compound  symmetry  functional  mean atomic volume [Å3/atom]
Al2Ti3C2  R-3m  r2SCAN  13.4